Simulation summary

formula	case	functional	remark	result
α-cristobalite SiO₂ (101) with a trimethylsiloxy grafting density of 2.4 nm⁻² and a surface OH density of 2.4 nm⁻²	C atom (bonded to H, O and 2 C) of intact adsorbed AlMe2(OiPr), coverage 0.61 per nm²	HSE06 ΔSCF on r2SCAN+rVV10 geometries	its lab check passed, but had no case like this; one of several forms of this termination	BE(C 1s) relative to E_vac of the surface prior to adsorption (single-line experimental calibration) 290.40 eV
adsorbate-free Ru (0001) facet	C atom (in C6H18N3Ti; bonded to 3 H and N; C-N 1.44 Å) of the adsorbed product of the step Ti(NMe2)4 → Ti(NMe2)3* + NMe2*, coverage 0.99 per nm²	r2SCAN ΔSCF on r2SCAN+rVV10 geometries	its lab check passed, but had no case like this; the product may have lower forms; the hole is probably overscreened in this small cell	C 1s core-electron binding energy (CEBE) from E_F on a scale anchored to one measured line 285.56 eV